{"formula": "Ti-doped β-Ga2O3 (C2/m, 4.17% of Ga sites substituted, 1.6×10²¹ cm⁻³)", "case": "ordered neutral dopants, site CN = 6 (O neighbors), undoped-host lattice (r2SCAN), site sym. m, w/o SOC", "xc": "HSE06 on r2SCAN geometries", "remark": "not checked against measurements", "mean energy of the lowest minority-spin Ti d level in the conduction band (above the valence band edge) [eV]": 6.87, "bottom of the lowest minority-spin Ti d level in the conduction band (above the valence band edge) [eV]": 6.58, "top of the lowest minority-spin Ti d level in the conduction band (above the valence band edge) [eV]": 7.10, "filling of the lowest minority-spin Ti d level in the conduction band [%]": 0.0, "share on Ti of the lowest minority-spin Ti d level in the conduction band [%]": 70}